First-principles data

Calculations on GaNiRhLi [F-43m] with TM yield a density of states within about 0.2 eV of the Fermi energy of 0.352 states/eV per atom and a ⟨vF⟩ of 5.824 10⁵ m/s.
With BLYP, we obtain for Fe2Co3 [P3m1] (-2% uniaxial strain along [0001]) a density of states within about 0.2 eV of the Fermi energy of 1.444 states/eV per atom, a spin polarization near the Fermi level of -6.48 % and a maximum atom-resolved spin moment of 2.185 Bohr magnetons.
With DFT-r2SCAN, we obtain for Ti2CrCoPt2Al2 [Pmmm] (-0.75% uniaxial strain along [100]) (remark: doubtful) a density of states within about 0.2 eV of the Fermi energy of 0.326 states/eV per atom, a spin polarization near the Fermi level of 93.47 % and a maximum atom-resolved spin moment of 1.498 Bohr magnetons.
Calculations on Bi3TlCs4 [Pmm2] with DFT-r2SCAN yield a density of states within about 0.2 eV of the Fermi energy of 0.262 states/eV per atom.